Computed values

When ZrMoSi (P-62m) is calculated with optPBE-vdW (remark: doubtful: it includes the strain energy of another functional's geometry), the formation energy is -0.59 eV/atom.
When tetragonal NbHf4C4 (I4/m, tetragonal) is calculated with TPSS (remark: doubtful: it includes the strain energy of another functional's geometry), the formation energy is -0.94 eV/atom.
We ran DFT (LDA) on tetragonal Na2BeGeS4 (I-4, tetragonal) (remark: doubtful: it includes the strain energy of another functional's geometry) and found that its formation energy is -0.97 eV/atom.
When orthorhombic Nb5TaC6 (Amm2, orthorhombic) is calculated with PET-OMat-S (machine-learned potential), the formation energy is -0.15 eV/atom.
When monoclinic Sn4Cu2NbZr (Cm, monoclinic) is calculated with DFT (r2SCAN), the formation energy is -0.18 eV/atom.
We ran PET-OMat-S (machine-learned potential) on orthorhombic SnMgPAs (I212121, orthorhombic) and found that its formation energy is -0.31 eV/atom.
We ran DFT (r2SCAN) on orthorhombic PtFeRuV (Pmmm, orthorhombic) (remark: doubtful) and found that its formation energy is -0.34 eV/atom.
When rhombohedral NiV2TiSi2 (R-3m, rhombohedral) is calculated with MS1 (remark: doubtful: it includes the strain energy of another functional's geometry), the formation energy is 0.00 eV/atom.
When Hf2Fe2In (P4/mbm) is calculated with TM (remark: doubtful: it includes the strain energy of another functional's geometry), the formation energy is -0.19 eV/atom.
We ran r2SCAN+D3(BJ) on hexagonal ordered In0.25Al0.75Se (P63mc, hexagonal) and found that its formation energy is -0.76 eV/atom.
We ran DFT-PBEsol on monoclinic Ni9Nb4Ti2 (C2/m, monoclinic) and found that its formation energy is -0.21 eV/atom.
When ScAuPd (P4/mmm) is calculated with optB88-vdW, the formation energy is -0.87 eV/atom.
We ran DFT (LDA) on Cs2TiI3Cl3 (Fmm2) (remark: doubtful: it includes the strain energy of another functional's geometry) and found that its formation energy is -1.72 eV/atom.
We ran MACE-MPA-0 (machine-learned potential) on orthorhombic La2MgSrO5 (Immm, orthorhombic) and found that its formation energy is -3.17 eV/atom.
When orthorhombic GaAgAu4 (Cmmm, orthorhombic) is calculated with hybrid DFT (HSE06), the formation energy is -0.07 eV/atom.
We ran SOGGA on Cu5Co6Ga (Cmmm) (remark: doubtful: it includes the strain energy of another functional's geometry) and found that its formation energy is 0.11 eV/atom.
When monoclinic MoW2ZrSi4 (C2/m, monoclinic) is calculated with DFT (LDA) (remark: doubtful: it includes the strain energy of another functional's geometry), the formation energy is -0.09 eV/atom.
We ran PET-OMat-S (machine-learned potential) on orthorhombic Co2TaY2 (Immm, orthorhombic) and found that its formation energy is -0.18 eV/atom.
We ran optPBE-vdW on tetragonal RhPt4 (I4/m, tetragonal) and found that its formation energy is -0.01 eV/atom.
When trigonal TeAsBr (P3m1, trigonal) is calculated with r2SCAN+rVV10, the formation energy is -0.35 eV/atom.
When KVS2O8 (C2/m) is calculated with DFT (r2SCAN), the formation energy is -1.96 eV/atom.
We ran r2SCAN+rVV10 on monoclinic Mn2CrI6 (C2/m, monoclinic) and found that its formation energy is -1.00 eV/atom.
When UCuAs2 (P4/nmm) is calculated with MACE-MPA-0 (machine-learned potential), the formation energy is -0.47 eV/atom.
We ran DFT (r2SCAN) on cubic MnSrBaSbO6 (F-43m, cubic) and found that its formation energy is -2.51 eV/atom.